| Compound | Symmetry | Case | Method | Remark | Result |
|---|---|---|---|---|---|
| ordered Hf₀.₅Zr₀.₅O₂ | Pc | Y_Hf–C_O center, polar orthorhombic phase, Hf and Zr in alternate (001) planes, charge 0, spin 1/2, on the O site with 2 Hf and 2 Zr at a mean 2.19 Å, about C1 symmetry, nucleus: Zr with 7 O at 1.99 to 2.28 Å, 4.54 Å from the atom with the most spin | r²SCAN on HSE06 geometries | this charge is never the stable one; the isotropic part is numerically unsure by about 3 MHz; the isotropic part lacks core polarization; in a test radical the isotropic part was over 25% off the all-electron value | ⁹¹Zr isotropic hyperfine coupling constant -5.92 MHz |
| hydroxylated rutile SnO2(110), with 4.7 terminal OH and 4.7 bridging OH per nm² | - | reaction O-InCl2* + H2O → O-InCl(OH)* + HCl (co-reactant's ligand exchange; following O-H* + InCl3 → O-InCl2* + HCl; the grafted In is bonded to one O and one OH of the surface), 1.29 nm² cell | transition-state theory on ωB97M-V//r²SCAN+rVV10 | r2SCAN+rVV10 missed its lab check on barriers; sensitive to the slab's thickness; the products lie above the transition state | log10 of the rate in s⁻¹ per unoccupied site for gas-phase reactant at 1 Torr crossing the barrier at 200 °C -0.6; log10 of the rate in s⁻¹ per unoccupied site for gas-phase reactant at 1 Torr crossing the barrier at 300 °C -0.2; log10 of the rate in s⁻¹ per unoccupied site for gas-phase reactant at 1 Torr crossing the barrier at 400 °C 0.1; log10 k (s⁻¹) for barrier crossing from the adsorbed state, 100 °C -1.9; log10 k (s⁻¹) for barrier crossing from the adsorbed state, 200 °C 1.2; log10 k (s⁻¹) for barrier crossing from the adsorbed state, 300 °C 3.2 |
| TaC | Fm3̄m | Rhᵢ center | r2SCAN meta-GGA | - | q_Bader(Rh) -0.27 e; Rh site moment, m(Rh) 0 Bohr magnetons; V_rel 24.2 Å^3; shortest Rh-C interatomic distance 2.07 Å; shortest Rh-Ta interatomic distance 2.35 Å |
| vacuum-separated HfO₂ (001) slab containing 6 cation layers and constructed from the monoclinic structure (space group P21/c) | - | 2×1 cell, bare, 1 Ta on Hf sites and 1 N on O sites per 53 Å² cell, dopants in the middle layers | r²SCAN+rVV10 | not checked against measurements | avg. effective CN of Ta 6.0; mean distance from Ta to its bonded neighbours 2.044 Å; average Bader charge on the tantalum atoms 2.87 e; mean cation CN of N 4; mean distance from N to its bonded neighbours 2.160 Å; average Bader charge on the nitrogen atoms -1.63 e |
| alpha-quartz GeO2 | P3121 | interstitial B, in the lowest form on its migration path | DFT (PBEsol) | depends on the cell's size; a rival form or path lies close; not checked against measurements | minimum eigenvalue of the elastic dipole tensor P(q = +3), electron chemical potential at the VBM (positive for a defect that expands the host) -6.5 eV; middle eigenvalue of the elastic dipole tensor, charge state +3, EF at the valence band maximum (positive for lattice expansion) -0.4 eV; elastic dipole tensor, max. principal value (q = +3, EF at VBM, > 0 for expansion) 1.6 eV |
| the reaction Pt(CH3)2(CO)2(g) + 2 NH3(g) → Pt(s) + 2 HCN(g) + 2 CO(g) + 5 H2(g) | - | - | r²SCAN+rVV10//rev-vdW-DF2 | this method missed its lab check, putting depositions too far uphill | electronic energy change of the reaction, ΔE 6.31 eV; Gibbs reaction energy at 200 °C, all gases at 1 bar each 1.62 eV; Gibbs reaction energy at 300 °C, all gases at 1 bar each 0.88 eV; Gibbs reaction energy at 400 °C, all gases at 1 bar each 0.13 eV |
| atomic Cl adsorbed on Al/Cu-terminated θ-CuAl2(101) | - | - | detailed balance with unit sticking on rev-vdW-DF2 | this method missed its lab check on binding energies | log10 k_des (s⁻¹) at 200 °C -26.2; log10 k_des (s⁻¹) at 300 °C -19.2; log10 k_des (s⁻¹) at 400 °C -14.2 |
| gas-phase ligand exchange SiH2I2 + SiH2I2 → SiHI3 + SiH3I | - | - | PW6B95-D3(BJ)//ωB97X-D3(BJ) | not checked against measurements | ΔH_rxn at 298 K -0.1 kJ mol⁻¹ |
| Ba-doped antipolar orthorhombic Pbca Hf₀.₅Zr₀.₅O₂ with 6.25% Ba on the cation sites and 3.12% charge-compensating O vacancies on the O sites | - | 0% biaxial strain relative to the polar phase's (001) plane, lowest-energy orientation for this phase, one Hf₁₅Zr₁₅Ba₂O₆₂ SQS cell | HSE06 on r²SCAN+rVV10 geometries | not checked against measurements | highest occupied level relative to that of the polar Pca2_1 film, aligned at the anions -0.12 eV; conduction band minimum relative to that of the polar Pca21 film (aligned at the anions) 0.06 eV |
| TiSi₂ | Cmcm | C49, axes ordered a < c < b, [100] uniaxial tension, transverse and shear stresses relaxed | RPBE | past the first instability in r2SCAN | true stress at 15% elongation 20.0 GPa; true stress at 17.5% elongation 20.5 GPa; true stress at 20% elongation 20.2 GPa; true stress at 22.5% elongation 19.5 GPa |
| Al substitutional at the Sn site of freestanding single-layer SnO | - | - | rev-vdW-DF2 | - | ground-state charge for electron chemical potential at midgap 1 e |
| (CH₃)₂NNH₂* decomposition into N(CH₃)₂* and NH₂* on the Mo(110) surface carrying 2.3 acac groups per nm² | - | 1.75 nm² cell, acac: acetylacetonate | RPBE//rev-vdW-DF2 | the layer has a lower arrangement that the search missed; any barrier to entering the layer is left out | ETS relative to the gas-phase reactant 1.08 eV |
| single Cr adatom at a triangular-microfacet step edge (B step) on the (111) face of Cu | - | - | transition-state theory on RPBE with r²SCAN+rVV10's prefactor | the same calculation in r2SCAN+rVV10 missed its lab check on barriers | hop-over (roll-over) step-descent rate per path at 25 °C 28000 s⁻¹; hop-over (roll-over) step-descent rate per path at 100 °C 1e+06 s⁻¹; hop-over (roll-over) step-descent rate per path at 250 °C 6.4e+07 s⁻¹; hop-over (roll-over) step-descent rate per path at 400 °C 6.2e+08 s⁻¹ |
| the aqueous cleavage of the Si-O bond of Si(OH)F2-OSiH3 (a cluster model of SiO2) by H3PO4 | - | no further explicit waters, etchant at 1 mol/L, associative path | ωB97M-V/SMD//B3LYP-D4 | this method missed its lab check; the change with temperature is unreliable | Gibbs free energy of activation ΔG‡ at 80 °C for the greatest climb from the reactants or any previously reached minimum 64.6 kJ mol⁻¹; log10 of the Eyring rate constant per bond (s⁻¹) at 80 °C and 1 M etchant 3.3; Gibbs free energy of activation ΔG‡ at 160 °C for the greatest climb from the reactants or any previously reached minimum 79.4 kJ mol⁻¹; log10 of the Eyring rate constant per bond (s⁻¹) at 160 °C and 1 M etchant 3.4 |
| antipolar orthorhombic (Pbca) HfO2 with Be on 3.12% of the cation sites and compensating vacancies on 1.56% of the O sites | - | clamped to the polar phase's (001) plane at 0% biaxial strain, in its own lowest orientation, one quasi-random Hf31BeO63 cell | HSE06 on r²SCAN+rVV10 geometries | not checked against measurements | calculated bandgap (counting any defect levels) 5.3 eV |
| Si(100)-(2×1), with one H on each dimer atom | - | reaction Si-H* + InEt3 → Si-InEt2* + C2H6 (ligand exchange on a hydrogen-ended surface), 1.18 nm² cell | r²SCAN+rVV10 | its k-points omit Γ, so the gap may be too wide | vacuum-aligned lowest empty level of the slab after reaction and purge of any gaseous product -3.26 eV |